1. Fr2KCu2Cl6 (space group C2/m, no. 12): HSE06 theoretical band gap 0.2 eV
2. CeAg2CuCl8 (space group P-1, no. 2): HSE06 theoretical band gap 1.6 eV
3. La6FeAs2 (space group P-62m, no. 189): r2SCAN+rVV10 theoretical band gap 0.0 eV
4. C17H12N2O (space group P-1): HSE06 theoretical band gap 2.8 eV
5. Nb3SiTe6 (space group Pnma): HSE06 theoretical band gap 0.0 eV
6. K2NaSmCl6 (space group P21/c, no. 14): HSE06 (remark: 4f levels left out) theoretical band gap 6.7 eV
7. Zn2MnTe3 (space group Cc, no. 9): HSE06 theoretical band gap 2.7 eV
8. BaAuSb (space group I41md): HSE06 theoretical band gap 0.0 eV
9. Rh5Cu2SiB2 (space group P4/mbm, no. 127): r2SCAN theoretical band gap 0.0 eV
10. K2Na(CO3)(HCO3)·2H2O (space group Pnma, no. 62): HSE06 theoretical band gap 6.3 eV
11. La4CSe3 (space group P2/c, no. 13): HSE06 theoretical band gap 0.0 eV
12. Ta2Co2InSb (space group I-42d, no. 122): HSE06 theoretical band gap 1.2 eV